First-principles data

V_O + NH complex near the a-SiO2/a-InGaZnO4 interface, 0.3 Å into the amorphous SiO2 from interface 1 by HISS (remark: one site in one model; shallow levels aren't counted; the passivant doesn't stay bonded at the defect; includes a wider rearrangement of the stack; a more oxidized form may be more stable) => most stable defect charge state with the Fermi energy at the amorphous InGaZnO4 valence-band edge 6 e, most stable charge state when EF lies at the CBM of a-InGaZnO4 0.00 e
an O vacancy with added S near the interface of amorphous HfO2 on amorphous InGaZnO4, 0.8 Å into the amorphous InGaZnO4 from interface 1 by HSE06 (remark: one site in one model; shallow levels aren't counted; the passivant doesn't stay bonded at the defect; includes a wider rearrangement of the stack; a more oxidized form may be more stable) => most stable defect charge state with the Fermi energy at the amorphous InGaZnO4 valence-band edge 6 e